Calculated properties

Ba2FeO4 (barium iron oxide) (space group I4/mmm), (001) slab | DFT-r2SCAN | surface energy: 0.37 J/m²
ZrMnFe intermetallic (space group Imma), (103) slab | DFT-r2SCAN | surface energy: 2.07 J/m²
Hg10TiGe4Te20(121) surface (space group I-4) | r2SCAN+rVV10 | surface energy: 0.37 J/m²
Ca8Mn15CoP16 (calcium manganese cobalt phosphide) (space group P1), (201) slab | DFT-r2SCAN (remark: may be polar) | surface energy: 1.06 J/m²
MgSi4C4O(11-20) surface (space group P3m1) | r2SCAN+rVV10 | surface energy: 3.17 J/m²
Ra2As (space group P-3m1), (01-12) surface | r2SCAN+rVV10 | surface energy: 0.33 J/m²
Cs8(SH)4(SeH)3F(101) surface (space group Pm) | r2SCAN+rVV10 | surface energy: 0.21 J/m²
LiSr3AlSb2Se2(001) surface (space group P2_1/c) | r2SCAN+rVV10 | surface energy: 0.63 J/m²
PdIn2I8 (palladium indium iodide) (space group C2/m), (20-1) slab | r2SCAN+rVV10 | surface energy: 0.11 J/m²
KNaSnS3 (space group Pnma), (001) surface | DFT-r2SCAN | surface energy: 0.22 J/m²
Rb4Ta5W10N20 (rubidium tantalum tungsten nitride) (space group Amm2), (100) slab | r2SCAN+rVV10 | surface energy: 0.52 J/m²
Li2Nd2Ge3 (space group Cmcm), (010) surface | DFT-r2SCAN | surface energy: 1.09 J/m²